Simulation summary

According to LAK on r²SCAN geometries, a Zn atom (neighbours O at 1.87, 1.90 and 2.05 Å; nearest metal In at 2.78 Å; 2.41 Å from the defect) at an O vacancy holding one H (charge 0; as H on metal; the missing O was bonded to 1 In, 1 Ga and 2 Zn; nearest metals In at 1.6 Å, Zn at 2.3 Å, Zn at 2.4 Å, Ga at 2.4 Å and Ga at 3.5 Å) in amorphous In-Ga-Zn-O (In:Ga:Zn = 1:1:2) (remark: not checked against measurements; a learned potential made the glass; the isotropic part lacks core polarization; this form is never the stable one in HSE06) has a zinc-67 isotropic hyperfine constant of 89.0 MHz, a principal ⁶⁷Zn hyperfine coupling constant of smallest magnitude of 77.0 MHz, an intermediate-magnitude principal value of the ⁶⁷Zn hyperfine tensor of 83.0 MHz and a principal ⁶⁷Zn hyperfine coupling constant of largest magnitude of 106 MHz.